Simulation summary

Compound & System & Functional & Remark & E$_{bind}$ (>0 if bound) with respect to 2 separate H_i at 4.1 Å inside a-Al$_{2}$O$_{3}$, E$_{F}$ at the a-InGa$_{3}$Zn$_{2}$O$_{8}$ valence-band maximum [eV] & Binding energy of 2 H atoms relative to separate interstitials 4.1 Å into amorphous Al$_{2}$O$_{3}$ (positive if bound), Fermi level in the middle of the amorphous InGa$_{3}$Zn$_{2}$O$_{8}$ band gap [eV] & H binding energy, positive when bound, referenced to 2 separate H_i 4.1 Å into a-Al$_{2}$O$_{3}$, E$_{F}$ at the CBM of a-InGa$_{3}$Zn$_{2}$O$_{8}$ [eV] \\
\hline
complex of one oxygen vacancy and 2 hydrogen atoms near the a-Al$_{2}$O$_{3}$/a-InGa$_{3}$Zn$_{2}$O$_{8}$ interface & 0.7 Å into the amorphous Al2O3 from interface 1 & DFT (r2SCAN) & one site in one model; includes a wider rearrangement of the stack; an unsure charge correction; a lower structure may be missing; the passivant doesn't stay bonded at the defect; a nearby site is lower; a lower state of another sort isn't counted; not checked against measurements & 0.24 & 0.24 & 0.24 \\